Computed values

When a (001) slab of Ga2 Pt4 Sr1 (No. 136) (10.0 Å film) is calculated with DFT (PBEsol), the surface energy σ is 1.58 J m⁻².
When a (100) slab of Ir1 Nb1 (No. 51) (6.8 Å film) is calculated with rev-vdW-DF2, the near-Fermi-level density of states (DOS, window half-width ≈ 0.2 eV) is 1.148 states/eV per atom.
We ran DFT (PBEsol) on Rb2SrSn2S4 (C2/m) and found that its computed energy gap is 0.81 eV.
We ran r2SCAN meta-GGA on a neutral missing H atom (v_H) (site 4 of 4) in F1 H4 Mn1 O5 P1 (No. 2) (24-atom cell) and found that its total magnetization of the cell is 9 μ_B and its largest local magnetic moment (spin contribution) is 4.398 μ_B.
When Ca5 Ni3 Si9 Sr1 (No. 38) is calculated with r2SCAN meta-GGA, the average volume per atom is 20.1 A^3/atom.
We ran HSE12s on the (110) surface of Ir4Co (I4/m) (12.6 Å film) and found that its computed energy gap is 0.00 eV.
When a (110) slab of Au3 In1 Sb2 (No. 139) (11.2 Å film) is calculated with MACE-MPA-0 (machine-learned potential), the surface energy σ is 0.29 J m⁻².
When a neutral missing Ni atom (v_Ni) (12-fold site) in C1 In2 Ni6 (No. 123) (36-atom cell) is calculated with DFT-LDA, the near-Fermi-level density of states (DOS, window half-width ≈ 0.4 eV) is 0.629 states/eV per atom.
When MgAuSb (I-4m2) (under -2% of biaxial strain in the (001) plane) is calculated with r2SCAN+D3(BJ), the near-Fermi-level density of states (DOS, window half-width ≈ 0.4 eV) is 0.144 states/eV per atom.
When AgInTe2 (I-42d) is calculated with r2SCAN meta-GGA (remark: doubtful: the k-mesh, or the interpolation on it, may be too coarse), the unit-cell parameter a is 6.554 Å and the c-axis length is 12.73 Å. As measured, it has a = 6.43, c = 12.59 Å (chalcopyrite).
We ran DFT (PBEsol) on C4 Fe2 Lu1 Mn2 Sc1 (No. 5) and found that its average volume per atom is 10.5 A^3/atom.
When a neutral Ba vacancy in BaMg2AgGa (I4mm) (25-atom cell, from the pure elements) is calculated with HSE06 hybrid DFT (remark: doubtful: it includes the strain energy of another functional's geometry), the formation energy E_f is 2.74 eV.
When N2 O1 Zr6 (No. 58) is calculated with DFT (PBEsol), the near-Fermi-level density of states (DOS, window half-width ≈ 0.4 eV) is 0.709 states/eV per atom, the VRH shear modulus G is 90.04 GPa, the isotropic Young's modulus in the Voigt–Reuss–Hill (VRH) scheme is 228.8 GPa, the Poisson's ratio ν_H in the Hill approximation is 0.271, the longitudinal wave velocity of the polycrystalline aggregate is 6.408 km/s and the polycrystalline transverse sound velocity is 3.595 km/s.
We ran DFT (PBEsol) on a (010) slab of As1 S1 Y1 (No. 62) (7.5 Å film) and found that its VBM depth below vacuum is 4.83 eV.
When P8 Sc3 Y5 (No. 166) is calculated with DFT (PBEsol), the VRH shear modulus G is 62.01 GPa, the isotropic Young's modulus in the Voigt–Reuss–Hill (VRH) scheme is 153.0 GPa, the elastic stiffness coefficient c11 is 173.8 GPa, the elastic stiffness coefficient c12 is 48.22 GPa, the elastic stiffness coefficient c13 is 64.98 GPa and the elastic stiffness coefficient c33 is 156.2 GPa.
When chalcopyrite CuGaTe2 (I-42d) is calculated with r2SCAN meta-GGA, the computed energy gap is 0.72 eV. Measurements on it find a band gap of 1.23 eV (chalcopyrite).